Computed values

monoclinic palladium platinum tin sulfide (PdPtSn2S6) in Cm
functional: BEEF-vdW
remark: doubtful: it includes the strain energy of another functional's geometry
ΔHf: -0.37 eV per atom

tetragonal intermetallic HfFe2In in P4/mmm
functional: r²SCAN
remark: doubtful
ΔHf: 0.05 eV per atom